W(CO)6 adsorbed on a full inhibitor layer of (dimethylamino)trimethylsilane (bound by SiMe3(NMe2) + H* → SiC3H9* + C2H7N; 2.8 per nm²) on amorphous SiO2 with 4.1 OH per nm² (1.45 nm² cell) was studied in rev-vdW-DF2//r2SCAN+rVV10 (remark: not checked against measurements; one patch of a glass that a learned potential made; the slab has a lower form), where its molecular adsorption energy (negative if bound) equals -0.47 eV.